First-principles data

r2SCAN+rVV10 run on ZnS(110) (F-43m) on top of SrTiO3(110) (Pm-3m) finished: separation work = 1.10 J m-2, shortest nearest-neighbor distance across the interface = 2.01 Å, interface dipole Δ = 1.58 eV
r2SCAN+rVV10 run on CaTiO3(100) (Pnma) on top of CuInS2(110) (I-42d), coincidence cell 2 finished: separation work = 1.09 J m-2, shortest nearest-neighbor distance across the interface = 2.07 Å, interface dipole Δ = -1.10 eV
r2SCAN+rVV10 run on HfO2(001) (baddeleyite type) with a Pt(001) overlayer (remark: this method failed a lab check: a work of adhesion's change between two substrates) finished: ideal work of separation (W_sep) = 1.52 J m-2, interfacial work of adhesion (bounded above by 2γ of the metal) = 1.52 J m-2, contact angle = 113 deg
r2SCAN+rVV10 run on Mo(110) on HfO2(001) (tetragonal zirconia structure) (remark: this method failed a lab check: a work of adhesion's change between two substrates) finished: ideal work of separation (W_sep) = 2.12 J m-2, interfacial work of adhesion (bounded above by 2γ of the metal) = 2.12 J m-2, contact angle = 112 deg
r2SCAN+rVV10 run on F-43m ZnTe(111)B on R-3m Bi2Te3(0001) finished: separation work = 0.341 J m-2, shortest nearest-neighbor distance across the interface = 2.72 Å, interface dipole Δ = 1.42 eV
r2SCAN+rVV10 run on La(0001) (P6_3/mmc) on top of Ga2O3(0001) (R-3c) (remark: this method failed a lab check: work of separation) finished: separation work = 2.68 J m-2
r2SCAN+rVV10 run on NdTe(100) (Fm-3m) on top of SiC(110) (F-43m) (remark: this method failed a lab check: work of separation) finished: separation work = 2.05 J m-2
r2SCAN+rVV10 run on CoO(100) (Fm-3m) on top of Zn2SnO4(001) (Imma) [spinel (100)] finished: separation work = 2.48 J m-2, shortest nearest-neighbor distance across the interface = 2.07 Å, interface dipole Δ = -0.205 eV
r2SCAN+rVV10 run on Al(111) (Fm-3m) on top of CuAu3(111) (Pm-3m) finished: separation work = 2.91 J m-2, shortest nearest-neighbor distance across the interface = 2.65 Å, work function of Al minus that of CuAu3 = -1.03 eV
r2SCAN+rVV10 run on P6/mmm YbSi2(11-20) on P-3m1 MgI2(0001) (remark: this method failed a lab check: work of separation) finished: separation work = 0.321 J m-2
r2SCAN+rVV10 run on F-43m GaP(110) on R-3m RbDyO2(10-14) finished: separation work = 0.674 J m-2, shortest nearest-neighbor distance across the interface = 1.92 Å, interface dipole Δ = 3.17 eV
r2SCAN+rVV10 run on Im-3m W(110) on I41/amd HfSiO4(110), fit 2 (remark: this method failed a lab check: work of separation) finished: separation work = 1.67 J m-2